First-principles data

Q: What does DFT (PBEsol) give for the band of the antisymmetric deformation of CH3 bonded to Sn (4 modes per cell) at the reacting site after the step O-SnMe3* + H2O → O-SnMe2(OH)* + CH4 (earlier: SnMe4 binds at O-H and loses Me as CH4) on a-InGaZnO$_4$ terminated by OH at an areal density of 6.9 nm⁻² (1.2 nm² cell) (remark: not checked against measurements; one small patch, and a learned potential made the glass; another conformer than in r2SCAN+rVV10; the product may have lower forms)?
A: The infrared intensity I$_⊥$ (per cell, field perpendicular to the surface plane) is 4.5 km/mol.